Computed values

We ran SevenNet-l3i5 (machine-learned potential) on Hf3MnP4 (P3m1) and found that its lowest optical phonon at the zone centre (negative if imaginary) is 75.43 cm⁻¹.
We ran DFT-r2SCAN on LuBiO3 (R-3) and found that its density is 9.643 g/cm³, its mean distance to the nearest neighbour is 2.202 Å, its lattice constant a is 5.924 Å and its mean distance from the Lu site to its 6 nearest neighbours is 2.245 Å.
When Sr3Ca5N4Se (Cm) is calculated with PET-OMat-S (machine-learned potential), the volume is 24.6 Å³ per atom.
When NbSnS2Se2 (P-3m1) (+2.4% biaxial strain parallel to (0001)) is calculated with DFT (LDA), the volume is 21.6 Å³ per atom.
When CaZn4 (I4/mmm) is calculated with DFT-HSE06, the formation energy is -0.19 eV per atom.
We ran PET-OMat-S (machine-learned potential) on RbMgBi (P4/nmm) and found that its shear modulus (Hill average) is 11.57 GPa, its Young's modulus (Hill average) is 28.44 GPa, its elastic constant C11 is 40.79 GPa, its elastic constant C12 is 7.69 GPa, its elastic constant C13 is 10.21 GPa and its elastic constant C33 is 23.61 GPa.
We ran DFT-r2SCAN on Cd3Hg2ZnS6 (P3m1) (remark: without LO-TO splitting) and found that its highest zone-center phonon is 322 cm⁻¹.
When MgAs2 (I4122) is calculated with DFT-PBEsol, the formation energy is -0.30 eV per atom.
We ran DFT-PBEsol on LiZnPSe4 (I-4) and found that its computed smallest direct gap is 1.996 eV.
When CuAg2 (Fmmm) is calculated with SOGGA (remark: doubtful: the cells may differ in a second way, such as a distortion that only some of them made, so their differences needn't come from the stated change), the volume is 14.7 Å³ per atom.
When AuPS2 (Pm) is calculated with SevenNet-l3i5+D3(BJ) (machine-learned potential) (remark: doubtful: it relaxed to a cell whose proportions differ from the given one's by over 8%), the bulk modulus is 26 GPa.
When Ir2NiCoAl4 (Cmmm) is calculated with DFT-PBEsol, the phonon-limited resistivity at 300 K is 12.5 μΩ cm.
We ran r2SCAN+D3(BJ) on H3BOF4 (P-1) (at 1.5 GPa) and found that its lowest optical phonon at the zone centre (negative if imaginary) is 90.42 cm⁻¹.
When GeSi7 (R3m) is calculated with DFT-HSE06, the computed band gap is 1.08 eV.
We ran HSE06+D3 on Li2TeIBr5 (Cm) (+2% strain along the [100] axis, no transverse cell relaxation) and found that its computed smallest direct gap is 2.830 eV, its energy relative to the unstrained cell is 1.131 meV/atom and its uniaxial stress, positive in tension is 0.618 GPa.
We ran MACE-MPA-0 (machine-learned potential) on cubic perovskite BaSiO3 and found that its lowest optical phonon at the zone centre (negative if imaginary) is -198.9 cm⁻¹.
When RuAgO3 (Pmmm) is calculated with DFT-PBEsol, the elastic Debye temperature is 371.8 K.
When yuanjiangite (AuSn) is calculated with HSE12, the lowest optical phonon at the zone centre (negative if imaginary) is 52.78 cm⁻¹.
We ran DFT-r2SCAN on CsRbCaCl4 (I4mm) and found that its hole mass (harmonic mean over directions) is 2.983 m_e.
When RbAlSi (P63/mmc) is calculated with revPBE0, the volume is 30.9 Å³ per atom.
We ran AM05 on PtAgZn2 (Fm-3m) and found that its lowest optical phonon at the zone centre (negative if imaginary) is 119.7 cm⁻¹.
We ran DFT-r2SCAN on Zr2Al (I4/mcm) and found that its volume is 21.0 Å³ per atom.
We ran vdW-DF2 on Cs2MgH4 (I4/mmm) and found that its lowest optical phonon at the zone centre (negative if imaginary) is 59.80 cm⁻¹.
We ran DFT-r2SCAN on Zr3In2Si (P4/mmm) and found that its resistivity times mean free path, ρλ (along c) is 65.18 10⁻¹⁶ Ω m².